Calculated properties

Q: What does r2SCAN+rVV10 give for C5H12ClNO2 (P21, monoclinic)?
A: The distance to the next valence band is 0.00 eV.

Q: What does r2SCAN give for NbON (C2/m)?
A: The distance to the next valence band is 0.29 eV.

Q: What does r2SCAN+rVV10 give for RbLi2Sb (Pmmn, orthorhombic)?
A: The distance to the next valence band is 0.39 eV.

Q: What does r2SCAN give for LiRaYS3 (Cmcm)?
A: The distance to the next valence band is 0.00 eV.